First-principles data

Ag2CuGeSe4 in I-4 by r2SCAN → partial DOS of Ag 4d states at E_F per eV and Ag atom 0.43, partial DOS of Cu 3d states at E_F per eV and Cu atom 1.09, partial DOS of Ge 4s states at E_F per eV and Ge atom 0.012, partial DOS of Ge 4p states at E_F per eV and Ge atom 0.048, partial DOS of Se 4p states at E_F per eV and Se atom 1.03
Ti3Ni3Pd in P63/m by r2SCAN → partial DOS of Ti 3d states at E_F per eV and Ti atom 1.33, partial DOS of Ni 3d states at E_F per eV and Ni atom 0.46, partial DOS of Pd 4d states at E_F per eV and Pd atom 0.32
orthorhombic Y4RuSe2 in Cmcm by r2SCAN+rVV10 → partial DOS of Y 4d states at E_F per eV and Y atom 0.70, partial DOS of Ru 4d states at E_F per eV and Ru atom 0.57, partial DOS of Se 4p states at E_F per eV and Se atom 0.066
cubic BaMg5 in F-43m by r2SCAN → partial DOS of Ba 5d states at E_F per eV and Ba atom 1.26
cubic Mn2AuS4 in Fd-3m by r2SCAN → partial DOS of Mn 3d states at E_F per eV and Mn atom 0.45, partial DOS of Au 5d states at E_F per eV and Au atom 0.20, partial DOS of S 3p states at E_F per eV and S atom 0.44
orthorhombic SmCoSb3 in Pbcm by r2SCAN → partial DOS of Sm 5d states at E_F per eV and Sm atom 0.32, partial DOS of Co 3d states at E_F per eV and Co atom 0.86, partial DOS of Sb 5s states at E_F per eV and Sb atom 0.034, partial DOS of Sb 5p states at E_F per eV and Sb atom 0.26
cubic CrRh3 in Pm-3m by r2SCAN → partial DOS of Cr 3d states at E_F per eV and Cr atom 0.80, partial DOS of Rh 4d states at E_F per eV and Rh atom 0.89
monoclinic TaVP4 in Cm by r2SCAN → partial DOS of Ta 5d states at E_F per eV and Ta atom 0.075, partial DOS of V 3d states at E_F per eV and V atom 0.14, partial DOS of P 3p states at E_F per eV and P atom 0.027
Mg2SnN in P63/mmc by r2SCAN → partial DOS of Sn 5s states at E_F per eV and Sn atom 0.060, partial DOS of Sn 5p states at E_F per eV and Sn atom 0.69, partial DOS of N 2p states at E_F per eV and N atom 0.095
orthorhombic Pt2TiIn in Pmmn by r2SCAN → partial DOS of Pt 5d states at E_F per eV and Pt atom 0.32, partial DOS of Ti 3d states at E_F per eV and Ti atom 1.45, partial DOS of In 5s states at E_F per eV and In atom 0.035, partial DOS of In 5p states at E_F per eV and In atom 0.33
Pd3Pt2Sb2 in C2/m by r2SCAN → partial DOS of Pd 4d states at E_F per eV and Pd atom 0.27, partial DOS of Pt 5d states at E_F per eV and Pt atom 0.37, partial DOS of Sb 5s states at E_F per eV and Sb atom 0.086, partial DOS of Sb 5p states at E_F per eV and Sb atom 0.37
hexagonal Tm2Fe12P7 in P-6 by r2SCAN → partial DOS of Tm 5d states at E_F per eV and Tm atom 0.27, partial DOS of Fe 3d states at E_F per eV and Fe atom 0.76, partial DOS of P 3p states at E_F per eV and P atom 0.10
Fe2Rh4ZnAl in P4/mmm by r2SCAN → partial DOS of Fe 3d states at E_F per eV and Fe atom 0.059, partial DOS of Rh 4d states at E_F per eV and Rh atom 0.084, partial DOS of Zn 3d states at E_F per eV and Zn atom 0.006, partial DOS of Al 3p states at E_F per eV and Al atom 0.092
monoclinic LaNiGa in P21/c by r2SCAN → partial DOS of La 5d states at E_F per eV and La atom 0.56, partial DOS of La 4f states at E_F per eV and La atom 0.070, partial DOS of Ni 3d states at E_F per eV and Ni atom 0.27, partial DOS of Ga 4s states at E_F per eV and Ga atom 0.028, partial DOS of Ga 4p states at E_F per eV and Ga atom 0.32
tetragonal ScHfGa6 in P4/mmm by r2SCAN → partial DOS of Sc 3d states at E_F per eV and Sc atom 0.36, partial DOS of Hf 5d states at E_F per eV and Hf atom 0.36, partial DOS of Ga 4s states at E_F per eV and Ga atom 0.071, partial DOS of Ga 4p states at E_F per eV and Ga atom 0.15
orthorhombic Dy3Ir3Ga8 in Immm by r2SCAN → partial DOS of Dy 5d states at E_F per eV and Dy atom 0.54, partial DOS of Ir 5d states at E_F per eV and Ir atom 0.50, partial DOS of Ga 4s states at E_F per eV and Ga atom 0.029, partial DOS of Ga 4p states at E_F per eV and Ga atom 0.29
tetragonal Ir2ZnSi in P4/mmm by r2SCAN → partial DOS of Ir 5d states at E_F per eV and Ir atom 0.44, partial DOS of Zn 3d states at E_F per eV and Zn atom 0.014, partial DOS of Si 3p states at E_F per eV and Si atom 0.12
tetragonal ThCu2Si2 in I4/mmm by r2SCAN → partial DOS of Th 6d states at E_F per eV and Th atom 0.36, partial DOS of Th 5f states at E_F per eV and Th atom 0.30, partial DOS of Cu 3d states at E_F per eV and Cu atom 0.071, partial DOS of Si 3p states at E_F per eV and Si atom 0.17
CrAl4 in I4/m by r2SCAN → partial DOS of Cr 3d states at E_F per eV and Cr atom 0.68, partial DOS of Al 3p states at E_F per eV and Al atom 0.26
monoclinic Ba2Au2Ge in C2/m by r2SCAN → partial DOS of Ba 5d states at E_F per eV and Ba atom 0.31, partial DOS of Au 5d states at E_F per eV and Au atom 0.066, partial DOS of Ge 4s states at E_F per eV and Ge atom 0.009, partial DOS of Ge 4p states at E_F per eV and Ge atom 0.75
cubic VFeRhZn in F-43m by r2SCAN → partial DOS of V 3d states at E_F per eV and V atom 0.45, partial DOS of Fe 3d states at E_F per eV and Fe atom 0.92, partial DOS of Rh 4d states at E_F per eV and Rh atom 0.35, partial DOS of Zn 3d states at E_F per eV and Zn atom 0.015
orthorhombic Sr2Mg5In5 in Pmmm by r2SCAN → partial DOS of Sr 4d states at E_F per eV and Sr atom 0.53, partial DOS of In 5s states at E_F per eV and In atom 0.086, partial DOS of In 5p states at E_F per eV and In atom 0.41
BaMg3Ni in Pm-3m by r2SCAN → partial DOS of Ba 5d states at E_F per eV and Ba atom 1.38, partial DOS of Ni 3d states at E_F per eV and Ni atom 0.28
Y4Bi2SbAs in P2/m by r2SCAN+rVV10 → partial DOS of Y 4d states at E_F per eV and Y atom 0.14, partial DOS of Bi 6s states at E_F per eV and Bi atom 0.00, partial DOS of Bi 6p states at E_F per eV and Bi atom 0.11, partial DOS of Sb 5s states at E_F per eV and Sb atom 0.001, partial DOS of Sb 5p states at E_F per eV and Sb atom 0.075, partial DOS of As 4s states at E_F per eV and As atom 0.00
tetragonal ScNi8 in I4/mmm by r2SCAN → partial DOS of Sc 3d states at E_F per eV and Sc atom 0.21, partial DOS of Ni 3d states at E_F per eV and Ni atom 0.81
ScZrAu4 in P4/mmm by r2SCAN → partial DOS of Sc 3d states at E_F per eV and Sc atom 0.31, partial DOS of Zr 4d states at E_F per eV and Zr atom 0.89, partial DOS of Au 5d states at E_F per eV and Au atom 0.041
tetragonal CaIn3 in I4/mmm by r2SCAN → partial DOS of Ca 3d states at E_F per eV and Ca atom 0.47, partial DOS of In 5s states at E_F per eV and In atom 0.090, partial DOS of In 5p states at E_F per eV and In atom 0.38
hexagonal MnFe3 in P-6m2 by r2SCAN → partial DOS of Mn 3d states at E_F per eV and Mn atom 0.39, partial DOS of Fe 3d states at E_F per eV and Fe atom 0.74
orthorhombic Ca6Mg5Sn in Cmmm by r2SCAN → partial DOS of Ca 3d states at E_F per eV and Ca atom 0.64, partial DOS of Sn 5s states at E_F per eV and Sn atom 0.019, partial DOS of Sn 5p states at E_F per eV and Sn atom 0.29
tetragonal Ga7Sn in I4/mmm by r2SCAN → partial DOS of Ga 4s states at E_F per eV and Ga atom 0.11, partial DOS of Ga 4p states at E_F per eV and Ga atom 0.25, partial DOS of Sn 5s states at E_F per eV and Sn atom 0.088, partial DOS of Sn 5p states at E_F per eV and Sn atom 0.31
monoclinic K2YPaS4 in P2/m by r2SCAN+rVV10 → partial DOS of Y 4d states at E_F per eV and Y atom 0.17, partial DOS of Pa 6d states at E_F per eV and Pa atom 0.43, partial DOS of Pa 5f states at E_F per eV and Pa atom 1.29, partial DOS of S 3p states at E_F per eV and S atom 0.025
LaPdCuGa2 in P4/nmm by r2SCAN → partial DOS of La 5d states at E_F per eV and La atom 1.06, partial DOS of La 4f states at E_F per eV and La atom 0.099, partial DOS of Pd 4d states at E_F per eV and Pd atom 0.24, partial DOS of Cu 3d states at E_F per eV and Cu atom 0.16, partial DOS of Ga 4s states at E_F per eV and Ga atom 0.049, partial DOS of Ga 4p states at E_F per eV and Ga atom 0.71